Simulation summary

| Formula | Space group | Case | Method | Result |
|---|---|---|---|---|
| cubic HfRuCoAl | F-43m | - | PBEsol+SOC | DOS within ~0.2 eV of E_F 0.116 states/eV per atom |
| V5Pd | P4/mmm | on the lattice of Ti5Pd | GGA-PBEsol | DOS within ~0.2 eV of E_F 1.382 states/eV per atom |
| tetragonal Au2Cu3 | I4/mmm | at 12 GPa | WC | DOS within ~0.2 eV of E_F 0.282 states/eV per atom |
| tetragonal Au2AgZn | P4/mmm | at 3 GPa | r²SCAN | DOS within ~0.2 eV of E_F 0.255 states/eV per atom; average band velocity magnitude at E_F 11.13 10⁵ m/s |